crystal  space group  system  functional  result  lab value
Sn2S2SeTe  P3m1  Bi substituting for Sn (next to 3 Se and 3 Te), under -0.75% of biaxial strain in the (0001) plane (on the ordered crystal's own axes), 12.5% Bi  PBE+D3(BJ)  lattice constant a 3.764 Å; lattice constant c 12.37 Å; mean distance from the doped site to its 6 nearest neighbours 2.937 Å; change in volume per atom 1.310 %  -
HfSiO4  Cmmm  -  PBEsol  lattice constant a 6.330 Å; lattice constant c 2.945 Å; density 7.414 g/cm³; mean distance to the nearest neighbour 1.848 Å; mean distance from Hf to its 6 nearest neighbours 2.049 Å  HfSiO4 (tetragonal, I41/amd): density = 7 g/cm³ (298 K)